gas-phase dissociative ionization e⁻ + GeCl(OEt) → GeCl + OEt⁺ (rearranged) + 2 e⁻ by ωB97M-V//ωB97X-D3(BJ) (remark: not checked against measurements) -> minimum energy thermochemically required for the reaction at 0 K 10.14 eV
dissociative ionization channel e⁻ + HNO3 → NO3⁺ + H + 2e⁻ (gas phase, cation as an ion–neutral complex), parent molecule: nitric acid by B2GP-PLYP-D3(BJ)//ωB97X-D3(BJ) (remark: this method's mean absolute error is over its lab check's limit) -> minimum energy thermochemically required for the reaction at 0 K 15.49 eV
electron-induced dipolar dissociation of gaseous CdI2 into I⁻ and CdI⁺ by ωB97M-V//ωB97X-D3(BJ) (remark: not checked against measurements) -> minimum energy thermochemically required for the reaction at 0 K 7.99 eV
the gas-phase dissociative ionization e⁻ + SiOFBr → SiFBr + O⁺ + 2 e⁻ by r²SCAN-D4//ωB97X-D3(BJ) (remark: not checked against measurements) -> minimum energy thermochemically required for the reaction at 0 K 19.25 eV
the gas-phase dissociative electron attachment e⁻ + Ni(CO)(PMe3) → Ni(PMe3)⁻ (as loosely held pieces) + CO by r²SCAN-D4//ωB97X-D3(BJ) (remark: not checked against measurements; the double hybrid and the other functionals disagree) -> minimum energy thermochemically required for the reaction at 0 K 2.87 eV
the gas-phase dissociative electron attachment e⁻ + PtO(OH)2 → PtO(OH) + OH⁻ by ωB97M-V//ωB97X-D3(BJ) (remark: not checked against measurements) -> minimum energy thermochemically required for the reaction at 0 K 0.48 eV
electron ionization of gaseous Pd(OH)2 with neutral loss of Pd(OH) to leave OH⁺ and 2 free electrons by r²SCAN-D4//ωB97X-D3(BJ) (remark: not checked against measurements) -> minimum energy thermochemically required for the reaction at 0 K 15.86 eV
the gas-phase dissociative ionization e⁻ + CF3CHO → CF3CO⁺ + H + 2 e⁻, parent molecule: trifluoroacetaldehyde by B2GP-PLYP-D3(BJ)//ωB97X-D3(BJ) (remark: this method's mean absolute error is over its lab check's limit) -> minimum energy thermochemically required for the reaction at 0 K 12.42 eV
gas-phase ion-pair formation e⁻ + Ta(NtBu)(NMe2) → Ta(NtBu)⁺ + NMe2⁻ + e⁻ by B2GP-PLYP-D3(BJ)//ωB97X-D3(BJ) (remark: not checked against measurements; a ground state's spin is unsure) -> minimum energy thermochemically required for the reaction at 0 K 10.16 eV
gas-phase ion-pair formation e⁻ + GaH2(OEt) → GaH2⁻ + OEt⁺ (rearranged) + e⁻ by r²SCAN-D4//ωB97X-D3(BJ) (remark: not checked against measurements) -> minimum energy thermochemically required for the reaction at 0 K 9.12 eV
gas-phase electron-impact dissociative ionization VH + e⁻ → H⁺ + V + 2e⁻ by PBE0-D3(BJ)//ωB97X-D3(BJ) (remark: not checked against measurements; a ground state's spin is unsure) -> minimum energy thermochemically required for the reaction at 0 K 16.47 eV
e + BBr3(CO) → Br + BBr2(CO)+ + 2e (dissociative ionization, gas phase) by CCSD(T)//ωB97X-D3(BJ) (remark: not checked against measurements) -> minimum energy thermochemically required for the reaction at 0 K 10.54 eV
the gas-phase dissociative electron attachment e⁻ + ZnMe(nBu) → Zn(nBu) + CH3⁻ by B2GP-PLYP-D3(BJ)//ωB97X-D3(BJ) (remark: not checked against measurements) -> minimum energy thermochemically required for the reaction at 0 K 3.08 eV
gas-phase dissociative electron attachment e⁻ + MoOCl(NMe2) → MoOCl + NMe2⁻ by CCSD(T)//ωB97X-D3(BJ) (remark: not checked against measurements; some of this molecule's thresholds have a large triples correction; a ground state's spin is unsure) -> minimum energy thermochemically required for the reaction at 0 K 2.89 eV
gas-phase dissociative ionization e⁻ + GaH(OMe)2 → GaH(OMe) + OCH3⁺ (rearranged) + 2 e⁻ by PBE0-D3(BJ)//ωB97X-D3(BJ) (remark: not checked against measurements) -> minimum energy thermochemically required for the reaction at 0 K 10.99 eV
dissociative ionization of gaseous GaFBr into GaF + Br⁺ + 2 e⁻ by electron impact by r²SCAN-D4//ωB97X-D3(BJ) (remark: not checked against measurements) -> minimum energy thermochemically required for the reaction at 0 K 13.40 eV